{"formula": "amorphous indium gallium oxide with an atomic In:Ga ratio of 1:5", "case": "O atom (bonded to 3 Ga; 2.34 Å from the defect) at interstitial H (charge -1; as H on metal; nearest metals Ga at 1.6 Å, Ga at 2.1 Å, In at 2.9 Å, Ga at 3.0 Å and Ga at 3.0 Å)", "xc": "HSE06 on r2SCAN geometries", "remark": "such values missed their lab check; a learned potential made the glass; usually not the lowest form at this charge", "quadrupole coupling C_Q of ¹⁷O [MHz]": 5.65}
{"formula": "amorphous indium zinc oxide with an atomic In:Zn ratio of 1:1", "case": "O atom (bonded to 2 In and 2 Zn; 2.76 Å from the defect) at interstitial H (charge -1; as a hydroxyl; nearest metals Zn at 2.5 Å, Zn at 2.7 Å, In at 2.8 Å, In at 2.8 Å and In at 3.0 Å)", "xc": "r2SCAN", "remark": "such values missed their lab check; a learned potential made the glass; it may ionize in a larger cell; metals trap two of the electrons, and in HSE06 such forms are almost never as stable as charge +1", "quadrupole coupling C_Q of ¹⁷O [MHz]": -2.15, "field-gradient asymmetry η": 0.53}
{"formula": "amorphous In2O3", "case": "O atom (bonded to 3 In; to 4 In without the defect; 3.70 Å from the defect) at interstitial H (charge -1; as a hydroxyl; nearest metals In at 2.5 Å, In at 2.6 Å, In at 2.7 Å, In at 2.9 Å and In at 3.0 Å)", "xc": "r2SCAN", "remark": "such values missed their lab check; a learned potential made the glass; it may ionize in a larger cell; metals trap two of the electrons, and in HSE06 such forms are almost never as stable as charge +1; the sign means little, as η is near 1", "quadrupole coupling C_Q of ¹⁷O [MHz]": 3.39, "field-gradient asymmetry η": 0.91}
{"formula": "amorphous indium gallium oxide with an atomic In:Ga ratio of 2:1", "case": "O atom (bonded to 1 In and 2 Ga; 3.94 Å from the defect) at interstitial H (charge -1; as a hydroxyl; nearest metals Ga at 2.6 Å, In at 2.7 Å, In at 2.7 Å, In at 2.8 Å and Ga at 3.0 Å)", "xc": "LAK on r2SCAN geometries", "remark": "such values missed their lab check; a learned potential made the glass; it may ionize in a larger cell; metals trap two of the electrons, and in HSE06 such forms are almost never as stable as charge +1", "quadrupole coupling C_Q of ¹⁷O [MHz]": 3.11}
{"formula": "amorphous In-Ga-Zn-O (In:Ga:Zn = 1:3:6)", "case": "O atom (bonded to 2 Ga and 1 Zn; to 2 Ga and 2 Zn without the defect; 3.04 Å from the defect) at interstitial H (charge +1; as a hydroxyl; nearest metals Ga at 2.2 Å, Zn at 2.3 Å, Zn at 2.3 Å, Zn at 2.7 Å and Zn at 2.8 Å)", "xc": "LAK on r2SCAN geometries", "remark": "such values missed their lab check; a learned potential made the glass; includes a lasting rearrangement of the glass", "quadrupole coupling C_Q of ¹⁷O [MHz]": 3.96}
{"formula": "amorphous In-Ga-Zn-O (In:Ga:Zn = 2:1:3)", "case": "O atom (bonded to 2 In, 1 Ga and 1 Zn; 3.82 Å from the defect) at an O vacancy holding one H (charge -1; as H on metal; the missing O was bonded to 3 In; nearest metals In at 2.1 Å, In at 2.6 Å, In at 2.6 Å, Ga at 2.6 Å and Ga at 3.1 Å)", "xc": "LAK on r2SCAN geometries", "remark": "such values missed their lab check; a learned potential made the glass; the structure isn't a minimum in HSE06; it may ionize in a larger cell; metals trap two of the electrons, and in HSE06 such forms are almost never as stable as charge +1", "quadrupole coupling C_Q of ¹⁷O [MHz]": 1.79}
{"formula": "amorphous In-Ga-Zn-O (In:Ga:Zn = 10:1:1)", "case": "O atom (bonded to 3 In and 1 Zn; 3.17 Å from the defect) at interstitial H (charge -1; as a hydroxyl; nearest metals In at 2.3 Å, Zn at 2.4 Å, In at 2.5 Å, In at 2.7 Å and In at 2.9 Å)", "xc": "LAK on r2SCAN geometries", "remark": "such values missed their lab check; a learned potential made the glass; it may ionize in a larger cell; metals trap two of the electrons, and in HSE06 such forms are almost never as stable as charge +1; includes a lasting rearrangement of the glass", "quadrupole coupling C_Q of ¹⁷O [MHz]": 3.01}
{"formula": "amorphous In-Ga oxide (In:Ga = 1:2)", "case": "O atom (bonded to 2 In and 2 Ga; 3.88 Å from the defect) at interstitial H (charge -1; as a hydroxyl; nearest metals Ga at 2.5 Å, In at 2.7 Å, Ga at 3.1 Å, In at 3.2 Å and Ga at 3.2 Å)", "xc": "HSE06 on r2SCAN geometries", "remark": "such values missed their lab check; a learned potential made the glass; the structure isn't a minimum in HSE06; metals trap two of the electrons, and in HSE06 such forms are almost never as stable as charge +1; includes a lasting rearrangement of the glass", "quadrupole coupling C_Q of ¹⁷O [MHz]": -2.08}
{"formula": "amorphous In-Ga-Zn oxide (In:Ga:Zn = 3:1:1)", "case": "O atom (bonded to 1 In, 1 Ga and 2 Zn at 1.85 to 2.24 Å), defect-free, quenched sample 5", "xc": "HSE06 on r2SCAN geometries", "remark": "such values missed their lab check; a learned potential made the glass", "quadrupole coupling C_Q of ¹⁷O [MHz]": -2.66}
{"formula": "amorphous gallium zinc oxide with an atomic Ga:Zn ratio of 1:1", "case": "O atom (bonded to 2 Ga and 1 Zn at 1.80 to 1.98 Å), defect-free, melt-quenched sample 4", "xc": "r2SCAN", "remark": "such values missed their lab check; a learned potential made the glass", "quadrupole coupling C_Q of ¹⁷O [MHz]": 4.55, "field-gradient asymmetry η": 0.46}
{"formula": "amorphous In-Ga-Zn-O (In:Ga:Zn = 3:1:2)", "case": "O atom (bonded to 1 In, 2 Ga and 1 Zn; 3.70 Å from the defect) at interstitial H (charge -1; as a hydroxyl; nearest metals Ga at 2.4 Å, Ga at 2.5 Å, In at 2.6 Å, In at 2.7 Å and Zn at 3.2 Å)", "xc": "HSE06 on r2SCAN geometries", "remark": "such values missed their lab check; a learned potential made the glass; it may ionize in a larger cell; metals trap two of the electrons, and in HSE06 such forms are almost never as stable as charge +1", "quadrupole coupling C_Q of ¹⁷O [MHz]": -2.97}
{"formula": "amorphous In-Ga-Zn oxide (In:Ga:Zn = 1:1:4)", "case": "O atom (bonded to 1 Ga and 2 Zn at 1.84 to 2.00 Å), defect-free, quenched sample 6", "xc": "r2SCAN", "remark": "such values missed their lab check; a learned potential made the glass", "quadrupole coupling C_Q of ¹⁷O [MHz]": 4.97, "field-gradient asymmetry η": 0.34}
{"formula": "amorphous In-Ga-Zn-O (In:Ga:Zn = 1:1:2)", "case": "O atom (bonded to 3 Zn at 1.83 to 1.91 Å), defect-free, melt-quenched sample 7", "xc": "r2SCAN", "remark": "such values missed their lab check; a learned potential made the glass", "quadrupole coupling C_Q of ¹⁷O [MHz]": 4.06, "field-gradient asymmetry η": 0.40}
{"formula": "amorphous indium zinc oxide with an atomic In:Zn ratio of 1:2", "case": "O atom (bonded to 4 Zn; 3.28 Å from the defect) at an O vacancy (charge +2; the missing O was bonded to 2 In and 2 Zn; nearest metals Zn at 2.3 Å, Zn at 2.3 Å, In at 2.7 Å, In at 3.0 Å and Zn at 3.0 Å)", "xc": "HSE06 on r2SCAN geometries", "remark": "such values missed their lab check; a learned potential made the glass", "quadrupole coupling C_Q of ¹⁷O [MHz]": -3.38}
{"formula": "amorphous indium gallium oxide with an atomic In:Ga ratio of 1:1", "case": "O atom (bonded to 1 In and 2 Ga; 2.65 Å from the defect) at interstitial H (charge -1; as H on metal; nearest metals Ga at 1.5 Å, Ga at 1.7 Å, Ga at 2.9 Å, In at 3.0 Å and In at 3.3 Å)", "xc": "HSE06 on r2SCAN geometries", "remark": "such values missed their lab check; a learned potential made the glass; usually not the lowest form at this charge", "quadrupole coupling C_Q of ¹⁷O [MHz]": 5.59}
{"formula": "amorphous In-Ga-Zn-O (In:Ga:Zn = 2:1:2)", "case": "O atom (bonded to 3 In and 1 Zn at 1.94 to 2.28 Å), defect-free, melt-quenched sample 6", "xc": "HSE06 on r2SCAN geometries", "remark": "such values missed their lab check; a learned potential made the glass", "quadrupole coupling C_Q of ¹⁷O [MHz]": -2.34}